Ni₁₄PtFe [Amm2, orthorhombic], -1.5% isotropic strain within the (100) plane | MACE-MPA-0 (machine-learned potential) | atomic volume: 11.1 A^3/atom
HgPb₂STeSe [Cm, monoclinic] | optPBE-vdW (remark: doubtful) | electron band mass: 0.21 m_e
Sn₂Ta₆As [P6̄2m, hexagonal] | PET-MAD-S 1.6 (machine-learned potential) | atomic volume: 18.3 A^3/atom
Pd₃IrY₂ [R3̄m, rhombohedral], under an applied pressure of 12 GPa | HISS | atomic volume: 17.1 A^3/atom